Computed values

Crystal & Space group & System & Theory & Remark & Result \\
\hline
m-zirconium dioxide & - & point defect Pd$_{Zr}$, net spin 2 μB at charge +2 and 1 μB at charge +1, in a metastable form at charge +2 & HISS & the same atoms are lower as another defect; the host also self-traps holes; such values missed their lab check & vertical photoionisation energy for hole release from charge state +2 2.18 eV \\
HZO & Pc, monoclinic & point defect N$_{O}$, on the O site with 2 Hf + 2 Zr neighbours at a mean 2.19 Å, net spin 0 μB at charge +5 and 1 μB at charge +4, in a metastable form at charge +5 & HSE06 hybrid DFT & it has rearranged away from the named sites; one charge is never the lowest (negative U); an unsure charge correction; a lower structure may be missing; the host also self-traps holes; such energies were too low in their lab check & vertical photoionisation energy for hole release from charge state +5 1.78 eV \\
diamond cubic silicon & Fd$\bar{3}$m, cubic & (F$_{i}$ + O$_{i}$) complex, net spin 0 μB at charge +1 and 1 μB at charge 0 & HISS & one charge is never the lowest (negative U); such values missed their lab check & vertical photoionization energy for electron emission from charge state 0 0.71 eV; vertical transition energy for radiative hole capture, initial charge state 0 0.71 eV \\
A-lanthana & - & substitutional vanadium on the lanthanum site, net spin 3 μB at charge -1 and 4 μB at charge -2, in a metastable form at charge -1 & HSE06 hybrid DFT & it has rearranged away from the named sites; such energies were too low in their lab check & vertical photoionization energy for electron emission from charge state -2 1.76 eV \\
zinc-blende gallium(III) phosphide & - & point defect Sb$_{Ga}$, net spin 0 μB at charge 0 and 1 μB at charge -1 & HSE06 hybrid DFT & such energies were too low in their lab check & vertical photoionization energy for electron emission from charge state -1 0.38 eV; vertical transition energy for radiative hole capture, initial charge state -1 1.87 eV \\
ZrSiO4 & I41/amd & F on O's site, net spin 0 μB at charge +1 and 1 μB at charge 0 & HISS & one charge is never the lowest (negative U); such values missed their lab check & vertical photoionization energy for electron emission from charge state 0 2.14 eV; vertical transition energy for radiative hole capture, initial charge state 0 5.27 eV \\
zinc-blende gallium(III) arsenide & - & (Be$_{Ga}$ + Vac$_{As}$) complex, net spin 1 μB at charge -1 and 0 μB at charge -2 & r2SCAN meta-GGA & one charge is never the lowest (negative U); the pair isn't bound at some charges; such energies were too low in their lab check & vertical photoionization energy for electron emission from charge state -2 0.44 eV; vertical transition energy for radiative hole capture, initial charge state -2 0.52 eV \\
baddeleyite-type hafnia & - & (S$_{O}$ + H$_{i}$) complex, on the O site with 3 Hf neighbours at a mean 2.08 Å, net spin 0 μB at charge +1 and 1 μB at charge 0 & r2SCAN meta-GGA & one charge is never the lowest (negative U); such energies were too low in their lab check & vertical photoionization energy for electron emission from charge state 0 0.83 eV \\
rutile (titania) & - & point defect Vac$_{O}$, net spin 1 μB at charge +1 and 2 μB at charge 0 & HISS & depends on the cell's size; such values missed their lab check & vertical photoionization energy for electron emission from charge state 0 1.84 eV \\
4H-SiC & P63mc & P on C's site next to interstitial H, on the quasi-cubic site of C, net spin 0 μB at charge +2 and 1 μB at charge +1, in a metastable form at charge +1 & HISS & one charge is never the lowest (negative U); it has rearranged away from the named sites; the pair isn't bound at some charges; such values missed their lab check & vertical photoionization energy for electron emission from charge state +1 1.18 eV; vertical transition energy for radiative hole capture, initial charge state +1 2.50 eV \\
cubic Y2O3 & Ia-3 & Zr on Y's site, on the Y site with 6 O neighbours at a mean 2.28 Å, net spin 1 μB at charge 0 and 0 μB at charge -1, in a metastable form at charge 0 & DD-r2SCAN & such values missed their lab check & vertical photoionization energy for electron emission from charge state -1 1.93 eV \\
beta-Ga2O3 & C2/m & C on O's site next to a vacancy of O, on the O site with 4 Ga neighbours at a mean 2.01 Å and the O site with 3 Ga neighbours at a mean 1.87 Å, net spin 0 μB at charge +2 and 1 μB at charge +1, in a metastable form at charge +1 & DD-r2SCAN & one charge is never the lowest (negative U); such values missed their lab check & vertical photoionization energy for electron emission from charge state +1 3.74 eV \\
CuAu-I ordered InGaAs$_2$ & - & point defect As$_{Ga}$, net spin 1 μB at charge +1 and 0 μB at charge 0 & DD-r2SCAN & such values missed their lab check & vertical photoionization energy for electron emission from charge state 0 0.24 eV; vertical transition energy for radiative hole capture, initial charge state 0 0.42 eV \\
CaF2 & Fm-3m & Y on Ca's site, net spin 0 μB at charge +1 and 1 μB at charge 0 & r2SCAN meta-GGA & one charge is never the lowest (negative U); such energies were too low in their lab check & vertical photoionization energy for electron emission from charge state 0 2.06 eV; vertical transition energy for radiative hole capture, initial charge state 0 5.97 eV \\
wurtzite GaN & P63mc & As on N's site next to a vacancy of N, net spin 0 μB at charge +1 and 1 μB at charge 0, in a metastable form at charge +1 & r2SCAN meta-GGA & such energies were too low in their lab check & vertical photoionization energy for electron emission from charge state 0 1.08 eV; vertical transition energy for radiative hole capture, initial charge state 0 1.28 eV \\
wurtzite AlN & P63mc & Co on Al's site, net spin 3 μB at charge -1 and 2 μB at charge -2 & DD-r2SCAN & such values missed their lab check & vertical photoionization energy for electron emission from charge state -2 1.15 eV; vertical transition energy for radiative hole capture, initial charge state -2 5.50 eV \\